Within r²SCAN, Y3ONTe2 (Pnma) is found to have a specific heat cv at 298 K of 0.279 J g⁻¹ K⁻¹.
Within r2SCAN+U, MgMn2F6 (R-3) is found to have a specific heat cv at 298 K of 0.771 J g⁻¹ K⁻¹.
Ba2MgZrS5 (Cmc21) was studied in r2SCAN+rVV10, where its specific heat cv at 298 K equals 0.376 J g⁻¹ K⁻¹.
LaYCu2O2S2 (P4mm) was studied in r²SCAN, where its specific heat cv at 298 K equals 0.393 J g⁻¹ K⁻¹.
MgMnVF6 (P42nm) was studied in r2SCAN+U, where its specific heat cv at 298 K equals 0.772 J g⁻¹ K⁻¹.
Sc2VO4(AsO4) (I-4m2) was studied in r²SCAN, where its specific heat cv at 298 K equals 0.631 J g⁻¹ K⁻¹.
Within r²SCAN, Sr3CaO4 (Pm-3m) is found to have a specific heat cv at 298 K of 0.483 J g⁻¹ K⁻¹.
Sr2AuN (R-3m) was studied in r²SCAN, where its specific heat cv at 298 K equals 0.242 J g⁻¹ K⁻¹.
Ge5F12 (P21/c) was studied in r2SCAN+rVV10, where its specific heat cv at 298 K equals 0.611 J g⁻¹ K⁻¹.
Within r²SCAN, La3MnAlS7 (P63) is found to have a specific heat cv at 298 K of 0.378 J g⁻¹ K⁻¹.
SrCrF4 (I4/mcm) was studied in r2SCAN+U, where its specific heat cv at 298 K equals 0.606 J g⁻¹ K⁻¹.
Mg5ZnN4 (Pmmn) was studied in r²SCAN, where its specific heat cv at 298 K equals 0.779 J g⁻¹ K⁻¹.